1. Mo4Co3Ni5Sn4 (P-43m): DFT (LDA) density of states within about 0.4 eV of the Fermi level 1.280 states/eV per atom
2. WSn$_{4}$S$_{10}$ (P-3m1): DFT-PBEsol density of states within about 0.4 eV of the Fermi level 0.183 states/eV per atom
3. Ag$_{6}$TeSe$_{5}$ (P3m1), -1.5% uniaxial deformation along [0001]: DFT (LDA) density of states within about 0.4 eV of the Fermi level 0.342 states/eV per atom
4. WS$_{3}$ (tungsten trisulphide) (P6/mmm), under 3 GPa: DFT-PBEsol density of states within about 0.4 eV of the Fermi level 0.524 states/eV per atom
5. Zr$_{8}$C$_{3}$N$_{5}$ (C2/m), C2/m-type order, 46% pairs of dissimilar atoms: DFT-PBEsol density of states within about 0.4 eV of the Fermi level 0.269 states/eV per atom, energy relative to the Cm order -4.978 meV/atom
6. Al$_{13}$Os$_{4}$ (C2/m): DFT-PBEsol density of states within about 0.4 eV of the Fermi level 0.249 states/eV per atom
7. LiCdC12 (P6/mmm): DFT-PBE (remark: doubtful: it relaxed to a cell whose proportions differ from the given one's by over 8%) density of states within about 0.4 eV of the Fermi level 0.136 states/eV per atom
8. CoAuAg6In4 (Cm): DFT-r2SCAN density of states within about 0.4 eV of the Fermi level 0.403 states/eV per atom, spin polarisation near the Fermi level -29.74 %, largest spin moment on one atom 1.697 μB
9. Y5Pb3 (P63/mcm): optB86b-vdW density of states within about 0.4 eV of the Fermi level 0.687 states/eV per atom
10. ScTaInC (P3m1), P3m1-type order, 17% pairs of dissimilar atoms: SCAN density of states within about 0.4 eV of the Fermi level 0.329 states/eV per atom
11. Zr$_{3}$Mo$_{2}$AlN$_{6}$ (P3m1): DFT-r2SCAN density of states within about 0.4 eV of the Fermi level 0.341 states/eV per atom
12. Pt$_{5}$B$_{4}$ (P6$_{3}$/mmc), lattice fixed to that of Rh$_{5}$B$_{4}$: DFT-PBE density of states within about 0.4 eV of the Fermi level 0.380 states/eV per atom
13. VCo$_{2}$NiSi$_{2}$ (P2$_{1}$/m), +1% uniaxial deformation along [001]: revPBE density of states within about 0.4 eV of the Fermi level 0.868 states/eV per atom
14. TaNb$_{2}$N$_{3}$ (Cmmm): DFT-PBEsol density of states within about 0.4 eV of the Fermi level 0.476 states/eV per atom
15. Au3PdCu4Sn4 (Amm2), -2.25% uniaxial strain along [100]: rSCAN density of states within about 0.4 eV of the Fermi level 0.285 states/eV per atom, uniaxial stress, positive in tension -3.259 GPa
16. BaSrNiAsO$_{6}$ (I-4m2): DFT-PBEsol (remark: doubtful) density of states within about 0.4 eV of the Fermi level 0.439 states/eV per atom
17. AgCuAs2S2 (Pmc21): DFT-PBEsol density of states within about 0.4 eV of the Fermi level 0.114 states/eV per atom
18. Ba$_{3}$Mo$_{2}$O$_{7}$ (I4/mmm), ε$_{biax}$ = -3% in the (110) plane, all other strains zero: DFT-PBEsol density of states within about 0.4 eV of the Fermi level 0.340 states/eV per atom, energy relative to the unstrained cell 31.73 meV/atom, mean in-plane stress, positive in tension -12.48 GPa
19. AgNiP (Pnma): DFT-r2SCAN density of states within about 0.4 eV of the Fermi level 0.469 states/eV per atom
20. Ti4Co7Ge3Si3 (R3m), -2% biaxial strain in the (0001) plane: DFT-PBEsol (remark: doubtful: the average over energy may be far from the value at the Fermi level itself, and can even change the other way) density of states within about 0.4 eV of the Fermi level 0.730 states/eV per atom
21. Fe$_{3}$C$_{2}$ (Pnma): DFT (LDA) density of states within about 0.4 eV of the Fermi level 0.891 states/eV per atom, spin polarisation near the Fermi level -21.36 %, largest spin moment on one atom 1.564 μB
22. W$_{2}$Mo$_{5}$N$_{7}$ (P-6m2), biaxially strained by +2% in the (0001) plane: DFT-PBEsol density of states within about 0.4 eV of the Fermi level 0.566 states/eV per atom, energy relative to the unstrained cell 16.97 meV/atom, mean in-plane stress, positive in tension 13.28 GPa
23. ordered W$_{0.375}$Mo$_{0.625}$N (P-6m2), under 8 GPa: DFT-PBEsol density of states within about 0.4 eV of the Fermi level 0.372 states/eV per atom
24. TaCuAl$_{10}$ (R-3): DFT-r2SCAN density of states within about 0.4 eV of the Fermi level 0.402 states/eV per atom
25. In$_{8}$N$_{7}$As (Cm), biaxially strained by +2% in the (100) plane: AM05 density of states within about 0.4 eV of the Fermi level 0.056 states/eV per atom
26. TaW$_{3}$Te$_{8}$ (Imm2): rev-vdW-DF2 (remark: doubtful) density of states within about 0.4 eV of the Fermi level 0.305 states/eV per atom
27. ZrRe$_{2}$O$_{8}$ (P-3m1), lattice fixed to that of ZrMo$_{2}$O$_{8}$: DFT-PBE density of states within about 0.4 eV of the Fermi level 0.412 states/eV per atom
28. LuCu$_{4}$Al$_{8}$ (I4/mmm), biaxially strained by +1% in the (001) plane: DFT-r2SCAN density of states within about 0.4 eV of the Fermi level 0.246 states/eV per atom, energy relative to the unstrained cell 2.107 meV/atom, mean in-plane stress, positive in tension 2.480 GPa
29. RuCoIr$_{2}$Si$_{8}$ (P2/m): LAK density of states within about 0.4 eV of the Fermi level 0.384 states/eV per atom
30. thiospinel nickel cobalt sulphide, biaxially strained by +1.5% in the (001) plane: DFT-PBE density of states within about 0.4 eV of the Fermi level 0.559 states/eV per atom
31. Ti2CN (C2/m): DFT-PBEsol density of states within about 0.4 eV of the Fermi level 0.309 states/eV per atom, energy relative to the Cm order 2.872 meV/atom
32. orthorhombic ReW3S8 (No. 25): GFN1-xTB (tight binding) (remark: doubtful: it relaxed to a cell whose proportions differ from the given one's by over 8%) density of states within about 0.4 eV of the Fermi level 0.206 states/eV per atom